{"formula": "gaseous BF3(py)", "case": "name: trifluoro(pyridine)boron", "xc": "binary-encounter-Bethe (BEB) theory on G0W0 levels//ωB97X-D3(BJ)", "remark": "not checked against measurements", "electron-impact ionization rate coefficient (Maxwellian electrons, kT = 2 eV) [m³/s]": 1.5e-16, "electron-impact ionization rate coefficient (Maxwellian electrons, kT = 3 eV) [m³/s]": 1.6e-15, "electron-impact ionization rate coefficient (Maxwellian electrons, kT = 5 eV) [m³/s]": 1.4e-14, "electron-impact ionization rate coefficient (Maxwellian electrons, kT = 10 eV) [m³/s]": 9e-14}
{"formula": "gaseous Y(OH)(OEt)2", "case": "name: diethoxo(hydroxo)yttrium", "xc": "binary-encounter-Bethe (BEB) theory on G0W0 levels//ωB97X-D3(BJ)", "remark": "not checked against measurements", "electron-impact ionization rate coefficient (Maxwellian electrons, kT = 2 eV) [m³/s]": 5.6e-16, "electron-impact ionization rate coefficient (Maxwellian electrons, kT = 3 eV) [m³/s]": 4.6e-15, "electron-impact ionization rate coefficient (Maxwellian electrons, kT = 5 eV) [m³/s]": 3e-14, "electron-impact ionization rate coefficient (Maxwellian electrons, kT = 10 eV) [m³/s]": 1.5e-13}